First-principles data

Q: What does optB88-vdW//rev-vdW-DF2 give for CH3CHC adsorbed on Al/Cu-terminated θ-CuAl2(101) (remark: the same calculation in rev-vdW-DF2 missed its lab check)?
A: The formation energy (against CH4(g) and H2(g)) is 3.11 eV.

Q: What does rev-vdW-DF2 give for the reaction Hf(N(CH3)2)(NH2)* → Hf(NH2)* + N(CH3)2* on Hf/N-terminated HfN(100)?
A: The Hf-N distance in the transition state (breaking bond) is 3.27 Å, the magnitude of the transition state's imaginary frequency (rigid slab) is 98 cm-1, the net Bader charge on the adsorbate in the transition state is -0.54 e and the zero-point correction to the forward barrier is -0.06 eV.